Simulation summary

## tetragonal LaGa₆ (P4/nbm, no. 125)
HSE06 results
calculated energy gap: 0.0 eV

## tetragonal V₃Te₂ (I4/mmm, no. 139), nanosheet, N = 3 layers
HISS+SOC results
calculated energy gap: 0.0 eV

## KAsF6 (C2/m), (001) surface, 16.8 Å film
HSE12 results
calculated energy gap: 9.1 eV

## Fe7Co (Fmmm)
PBEsol+DMFT results
calculated energy gap: 0.0 eV

## Sc3RhGaAl2Ge2 (Amm2)
PBEsol results
calculated energy gap: 0.0 eV

## IrCoAl₂, (110)-oriented slab, thickness of about 10 Å, with substitution of the outermost Al by Si
HSE06 results
calculated energy gap: 0.0 eV

## Sr2Ti2AsSbOF2 (I4mm)
HISS+SOC results
calculated energy gap: 0.0 eV

## tetragonal LaAuZn₂Ge (I4mm, no. 107), (100) face, slab thickness = 6.3 Å
AM05 results
calculated energy gap: 0.0 eV

## cubic Cs₃CrF₆ (Fm3̄m, no. 225)
DD-RSH-CAM results
calculated energy gap: 11.0 eV

## monoclinic NbMo₆ (C2/m, no. 12)
v2-sregTM results
calculated energy gap: 0.0 eV

## monoclinic Au (C2/m, no. 12), (110) face, slab thickness = 9.9 Å
HISS+SOC results
calculated energy gap: 0.0 eV
expt.: bulk Au (phase not stated): band gap 0 eV (a metal, no gap)

## tetragonal V₃W₅ (P4/mmm, no. 123), (110) face, slab thickness = 4.4 Å
HSE06 results
calculated energy gap: 0.0 eV

## cubic CuSn₂ (Fm3̄m, no. 225)
HSE06 results
calculated energy gap: 0.0 eV

## orthorhombic TiV₃N₂ (Imma, no. 74)
r2SCAN results
calculated energy gap: 0.0 eV

## monoclinic Pb₇S₃Se₄ (C2/m, no. 12), (110) face, slab thickness = 8.3 Å
r²SCAN+rVV10 results
calculated energy gap: 1.2 eV

## tetragonal BeTl₂GeTe₄ (I4̄2m, no. 121), (001) face, slab thickness = 16.4 Å
HSEsol results
calculated energy gap: 0.7 eV